Formula  Space group  System  Functional  Result
Ni0.75Cu0.25O  #225  randomly mixed alloy  r2SCAN+U  avg. NN spacing (Ni–O) 2.09 angstrom; avg. NN spacing (Cu–O) 2.12 angstrom
4H-SiC  P63mc  Be on Si's site next to N on C's site  DFT-r2SCAN  lowest energy found at a separation of 3.61 Å relative to the nearest-neighbor pair (charge state -1) 1.00 eV; lowest energy found at a separation of 3.62 Å relative to the nearest-neighbor pair (charge state -1) 0.99 eV
gadolinium molybdenum carbide (Gd2Mo2C3)  #12  (31-1) surface plane, top layer Mo, then Gd2C3  DFT-r2SCAN  work function 3.5 eV
Sr2GeO4  #14  N-for-O substitution, site 4e at 0.28 0.52 0.06  DFT-HSE06  (-/0) acceptor level above the valence band 3.03 eV; (-/0) acceptor level below the conduction band 2.49 eV